Calculated properties

P on C's site next to a vacancy of C in 4H-SiC (space group P63mc) (on the quasi-cubic site of C and the quasi-cubic site of C, net spin 0 μB at charge +3 and 1 μB at charge +2) was studied in HISS (remark: the pair isn't bound at some charges; such values missed their lab check), where its ΔE_rel at q = +3, initial geometry q = +2 equals 0.66 eV, its Huang–Rhys factor in charge state +3, starting from the geometry of charge state +2 equals 15, its effective vibrational quantum ħΩ at charge +3 along the generalized coordinate Q between charge states +3 and +2 equals 40 meV, its ΔE_rel at q = +2, initial geometry q = +3 equals 0.60 eV, its Huang–Rhys factor in charge state +2, starting from the geometry of charge state +3 equals 14 and its effective vibrational quantum ħΩ at charge +2 along the generalized coordinate Q between charge states +3 and +2 equals 40 meV.
Within HISS, interstitial Si in diamond cubic silicon (space group Fd-3m) (overall spin moment 0 μB when the defect charge is +2, 1 μB when it is +1) (remark: one charge is never the lowest (negative U); from an extrapolated curve; such values missed their lab check) is found to have a ΔE_rel at q = +1, initial geometry q = +2 of 0.30 eV and a Huang–Rhys factor in charge state +1, starting from the geometry of charge state +2 of 14.